When solid Ga(C8H11N2)2(Me) (C8H11N2 has SMILES CC(C)N=Cc1ccc[n-]1) (molecular solid, P21/c, 8 f.u. per primitive cell, assumed isostructural with the aluminum analogue) is calculated with r²SCAN+rVV10//rev-vdW-DF2 (remark: the same calculation in rev-vdW-DF2 missed its lab check on differences between like compounds), the sublimation energy excluding zero-point and thermal contributions is 139.1 kJ/mol and the enthalpy of sublimation at 298 K, estimated as the static sublimation energy minus 2RT is 134.1 kJ/mol.
We ran rev-vdW-DF2 on H loss from adsorbed SiH3Cl to give SiH2Cl* and H* on the Co/Si termination of CoSi(100) in the presence of preadsorbed Si (13.7 atoms nm⁻²) (slab cell with a surface area of 1.17 nm²) (remark: this method missed its lab check on clean surfaces' barriers) and found that its activation barrier relative to the adsorbed reactant is 0.54 eV, its reverse activation energy relative to the separately adsorbed products is 1.50 eV and its transition-state energy relative to the gas-phase reactant is 0.18 eV.
When c-CCH2CH2CHCCHCH2CH/Pt(111) is calculated with RPBE//rev-vdW-DF2 (remark: the same calculation in rev-vdW-DF2 missed its lab check), the ΔE_form (ref. CH4(g) and H2(g)) is 9.99 eV.
When the C_i-N_i defect pair in rhodium metal (Fm-3m, no. 225) (108-site supercell, C–N distance 2.88 Å, 2 shared host neighbors, C coordinated by 6 Rh and N by 6 Rh) is calculated with r2SCAN, the relaxation volume change ΔV_rel on pairing is -0.1 Å³, the maximum displacement d_max of the host atoms is 0.13 Å, the C Bader charge is -0.55 e, the minimum C-Rh distance is 1.97 Å, the N Bader charge is -0.88 e and the minimum N-Rh distance is 1.96 Å.
We ran transition-state theory on r²SCAN+rVV10 with PBEsol's prefactor on a single Co adatom at a square-microfacet (A-type) step on the Pd(111) surface (remark: this method missed its lab check on barriers; the adatom is metastable, as it's lower once it enters or rearranges the surface; the slab's magnetism may be an artefact; only a scale, as the barrier is under 3 kT) and found that its hop frequency per pathway on the terrace at 250 °C is 2.2e+11 s⁻¹ and its hop frequency per pathway on the terrace at 400 °C is 4e+11 s⁻¹.
We ran r²SCAN+rVV10 on Ga-La codoped zincblende AlN with 4.17% and 4.17% of the cations replaced, respectively (stress-free, Al44Ga2La2N48 SQS supercell, one configuration) and found that its volume per cation is 21.58 Å³.
When an O atom (neighbours Ga at 1.86 Å (which has 4 O), In at 2.04 Å (5 O), In at 2.31 Å (5 O); 1.98 Å from the defect) at an O vacancy (charge +2; the missing O was bonded to 1 In and 2 Ga; nearest metals Ga at 2.2 Å, In at 2.2 Å, Ga at 2.8 Å, Zn at 3.0 Å and In at 3.1 Å) in non-crystalline In–Ga–Zn oxide with [In]:[Ga]:[Zn] = 2:3:1 (broadened by 1 eV, energy scale aligned to the experimental peak of ZnO) is calculated with r²SCAN with half a core hole (remark: not checked against measurements; a learned potential made the glass), the O K-edge XAS peak cross-section (1st of 4 peaks) is 1.25 Mb, the O K-edge XANES peak height (absolute cross section, 2nd of 4 peaks) is 0.70 Mb, the O K-edge NEXAFS cross section at the 3rd of 4 maxima is 0.76 Mb and the photoabsorption cross-section σ at O K-edge peak 4 of 4 is 0.55 Mb.
We ran r2SCAN on a Ga atom (bonded to 5 O; 3.32 Å from the defect) at an O vacancy holding one H (charge -1; as H on metal; the missing O was bonded to 3 Ga; nearest metals Ga at 1.5 Å, Ga at 1.7 Å, Ga at 2.0 Å, Ga at 3.1 Å and Ga at 3.3 Å) in a-Ga2O3 (remark: such values missed their lab check; a learned potential made the glass; metals trap two of the electrons) and found that its quadrupole interaction constant C_Q of the ⁷¹Ga nucleus is -11.0 MHz and its asymmetry ηQ of the quadrupole coupling tensor is 0.80.